| Formula | Space group | Case | Functional | Remark | ΔE$_{sub}$ [eV] |
|---|---|---|---|---|---|
| D019 trititanium aluminide | - | Rh$_{Ti}$ defect, substituted fraction x = 1/18 | r2SCAN meta-GGA | doubtful: it includes the strain energy of another functional's geometry | -0.64 |
| CaPtIn$_{5}$ | P4/mmm, no. 123 | Co$_{Pt}$ defect, substituted fraction x = 1/4 | HSE06 hybrid DFT | - | 2.49 |
| InGa$_{7}$Te$_{2}$Se$_{6}$ | P1, no. 1 | S$_{Te}$ defect (next to 1 Ga and 2 In), substituted fraction x = 1/4 | DFT-LDA | doubtful: it includes the strain energy of another functional's geometry | -1.06 |
| Ga$_{2}$Al$_{5}$P$_{4}$As$_{3}$ | R3m, no. 160 | Se$_{P}$ defect (site 3 of 4), substituted fraction x = 1/16 | r²SCAN+rVV10 | - | 0.76 |
| WSTe | F$\bar{4}$3m, no. 216 | As$_{S}$ defect, substituted fraction x = 1/16 | HSE06 hybrid DFT | doubtful: the cells may differ in a second way, such as a distortion that only some of them made, so their differences needn't come from the stated change | 0.73 |
| CaGeO3 wollastonite | P-1 | Mn substituting for Ge (site 2 of 3), 1 in 6 | HSE06 hybrid DFT | - | 1.53 |
| antifluorite magnesium germanide | Fm$\bar{3}$m, no. 225 | P$_{Mg}$ defect, substituted fraction x = 1/16 | vdW-DF-C09 | doubtful: it includes the strain energy of another functional's geometry | 1.92 |
| rhombohedral barium bismuthate | R$\bar{3}$, no. 148 | Sn$_{Bi}$ defect (site 1 of 2), substituted fraction x = 1/6 | r2SCAN meta-GGA | - | -1.97 |
| AgNCO | P21/m | Se substituting for Ag, 1 in 8 | rVV10 | - | 1.48 |
| MgTe (magnesium telluride) | R3m, no. 160 | Bi$_{Te}$ defect (site 1 of 3), substituted fraction x = 1/21 | DFT (PBEsol) | - | 2.70 |
| BaIn$_{2}$Ir$_{4}$Sn$_{4}$ | I$\bar{4}$2m, no. 121 | As$_{Sn}$ defect, substituted fraction x = 1/12 | PET-OMat-S (machine-learned potential) | - | -0.01 |
| Ba$_{2}$Bi$_{2}$O$_{7}$ | Imma, no. 74 | Cs$_{Ba}$ defect (site 2 of 2), substituted fraction x = 1/8 | DFT (PBEsol) | - | 4.88 |
| MgMo$_{3}$S$_{4}$ | P$\bar{1}$, no. 2 | Se$_{S}$ defect (site 3 of 4), substituted fraction x = 1/16 | PET-OMat-S (machine-learned potential) | - | 0.35 |
| TiSe3 | P21/m | Te substituting for Se (site 3 of 3), 1 in 24 | MACE-MPA-0+D3(BJ) (machine-learned potential) | - | 0.61 |
| ilmenite-type magnesium metasilicate | - | Hf$_{Mg}$ defect, substituted fraction x = 1/14 | AM05 | doubtful: it includes the strain energy of another functional's geometry | 5.04 |
| cooperite (platinum(II) sulfide) | - | Y$_{Pt}$ defect, substituted fraction x = 1/16 | r2SCAN meta-GGA | - | -2.75 |